1. 4H-SiC (P63mc, #186), defect pair of substitutional Cl on the C site and substitutional Ti on the Si site, 4H structure, net charge -1, Cs-symmetric geometry: HSE06 at r2SCAN's lattice (remark: the ground state's spin is unsure) average distance between the defect Cl atom and 2 neighboring Si atoms 2.236 angstrom